Computed values

* MoRh2Co (space group No. 139): PET-OMat-S (machine-learned potential) elastic constant C44 156.4 GPa, Poisson's ratio (Hill average) 0.263, longitudinal speed of sound in a polycrystal 5.910 km/s, transverse speed of sound in a polycrystal 3.353 km/s, elastic Debye temperature 464.5 K
* Ti2Rh4Ni2B (space group No. 139): PET-OMat-S (machine-learned potential) elastic constant C44 88.95 GPa, Poisson's ratio (Hill average) 0.318, longitudinal speed of sound in a polycrystal 6.031 km/s, transverse speed of sound in a polycrystal 3.116 km/s, elastic Debye temperature 443.3 K